r2SCAN predicts that Co3 Ga5 Ni4 (P3m1) has a largest atomic magnetic moment of 1.30 μ_B, a volume magnetization μ_0M of 0.00 T, a magnitude of the spin polarization at the Fermi level of 0.00 % and an energy by which FM order is favored over the best competing order of -11.5 meV per magnetic atom.
r2SCAN+U+rVV10 gives F24 Ge6 Mo1 Nb1 Ti1 (P-1) (remark: the magnetic order is undecided) a largest atomic magnetic moment of 1.75 μ_B, a volume magnetization μ_0M of 0.07 T and an energy by which FM order is favored over the best competing order of 0.0 meV per magnetic atom.